Calculated properties

crystal; symmetry; system; method; result
hexagonal YTlSeTe; P-6m2; (11-20) facet, 4.2 Å film; mBEEF; ionization potential (IP) 5.77 eV
BiSbS3; C2/m; -; N12-SX; calculated smallest direct gap 1.776 eV
rhombohedral YRu4As6P6; R-3; -; SevenNet-l3i5 (machine-learned potential); "vt (polycrystal) 2.446 km/s; Debye temperature ΘD from the average sound velocity 319.7 K"
trigonal BaInCrF6; P3m1; Cd replacing In (Cd_In), 1 in 6; PBEsol; "net spin magnetization integrated over the cell 19 Bohr magnetons; highest spin magnetic moment among all atomic sites 2.494 Bohr magnetons"
orthorhombic Mn2Co3Al; Cmmm; (0 1 0) facet, 17.8 Å film; PBEsol; electron work function 4.94 eV
monoclinic Ca3Ir2Ge4; C2/m; (0 1 0) facet, 8.6 Å film; vdW-DF3-opt2; electron work function 4.17 eV
hexagonal MgScAu; P-62m; Pt replacing Au (Pt_Au) (next to 3 Mg and 6 Sc), 1 in 9; HSE06; DOS within ~0.4 eV of EF 0.664 states/eV per atom
monoclinic Ti2Nb2C3; C2/m; (0 0 1) facet, 10.5 Å film; HSE06; electron work function 3.28 eV